Calculated properties

Al2CoIr2FeMn2 [P-4m2] by r2SCAN meta-GGA -> largest spin moment on one atom 3.463 μB